| formula | space group | functional | E_f [eV atom⁻¹] |
|---|---|---|---|
| Nd2NiO4 | P42/ncm | r2SCAN+U | -3.0 |
| C12H12O3S | P-1 | r2SCAN+rVV10 | -0.2 |
| CaYMn2O6 | Pmc21 | r2SCAN+U | -2.8 |
| Pd3Ag | Pmm2 | r2SCAN meta-GGA | 0.0 |